Task: estimate the r2SCAN+rVV10//rev-vdW-DF2 result for rhombohedral scandium iodide [R3̄, rhombohedral] (remark: not checked against measurements; counts from a magnetic state of an element, which rev-vdW-DF2 finds nonmagnetic).
Answer: heat of formation at 298 K from solid scandium and I2 gas at 1 bar, with harmonic phonons -1.727 eV atom⁻¹

Q: What does r²SCAN give for H_i in a-In-Zn-O (In:Zn = 2:1) (168-atom sample no. 5) (remark: a learned potential made the glass; not checked against measurements; the RPA puts such levels lower in energy; the trap may ionise in a larger cell)?
A: The energy separation E_C − E_T for the +1/-1 transition between the lowest-energy sites of the two charge states is -1.12 eV.

Q: What does GGA-PBEsol give for the Σ29 [112̄](423) STGB in FCC Al (remark: not checked against measurements)?
A: The interfacial work of separation is 1.66 J/m².

Q: What does r²SCAN give for a Zn atom (bonded to 4 O; 3.75 Å from the defect) at interstitial H (charge -1; as a hydroxyl; nearest metals Zn at 2.3 Å, Zn at 2.4 Å, Zn at 2.8 Å, Zn at 2.8 Å and In at 2.8 Å) in amorphous multicomponent oxide with In, Ga and Zn cations in a mole ratio of 5:1:6 (remark: such values missed their lab check; a learned potential made the glass; it may ionize in a larger cell; metals trap two of the electrons, and in HSE06 such forms are almost never as stable as charge +1; includes a lasting rearrangement of the glass)?
A: The ⁶⁷Zn NMR quadrupolar coupling parameter C_Q is 16.1 MHz and the EFG asymmetry parameter η is 0.20.

Q: What does r²SCAN give for As replacing N (AsN) in β-silicon nitride [P6₃/m, hexagonal] (charge +2, on the N site with 3 Si at 1.73 Å)?
A: The Bader charge of one N atom 2.0 Å from the defect center is -2.03 e, the q_Bader(Si) averaged over 3 atoms 2.2 Å from the defect center is 2.96 e, the q_Bader(N) averaged over 3 atoms 2.9 Å from the defect center is -2.31 e, the q_Bader(N) averaged over 3 atoms 3.0 Å from the defect center is -2.31 e, the q_Bader(Si) averaged over 3 atoms 3.1 Å from the defect center is 3.06 e and the Bader charge of one N atom 3.1 Å from the defect center is -2.28 e.

Task: estimate the harmonic transition-state theory on r2SCAN+rVV10//rev-vdW-DF2 result for Ir–CH₂CHCH bond cleavage in adsorbed Ir(CH₂CHCH) to give adsorbed fragments on Si-terminated IrSi(011) (lattice constants b < a < c) (remark: the same calculation in rev-vdW-DF2 missed its lab check on barriers; the surface itself rearranges).
Answer: lg(k_fwd/s⁻¹) at 200 °C -1.7, lg(k_fwd/s⁻¹) at 300 °C 0.9, lg(k_fwd/s⁻¹) at 400 °C 2.7 and log10 of the site-normalized backward rate constant in s⁻¹ at unit coverages, 300 °C 4.7

Task: estimate the rev-vdW-DF2 result for C/γ-TiAl(110) (Al-terminated) (1.37 nm² cell) (remark: the surface itself rearranges).
Answer: work function at a coverage of 2.2 per nm² 4.43 eV, work function at a coverage of 11.0 per nm² 4.27 eV, Bader net charge per adsorbed species (mean) at 11.0/nm² -2.36 e, work function at a coverage of 11.7 per nm² 4.25 eV and Bader net charge per adsorbed species (mean) at 11.7/nm² -2.39 e

Q: What does GGA-PBEsol give for the band of the bend of SiH bonded to three Si (2 modes per cell) at the reacting site after the step AsH3(g) → AsH2* + H* (at the two atoms of one dimer (bare Si and bare Si)) on clean, 2×1-reconstructed (001) face of silicon (2.4 nm² cell) (remark: not checked against measurements; the product may have lower forms)?
A: The out-of-plane IR intensity per cell is 0.1 km/mol.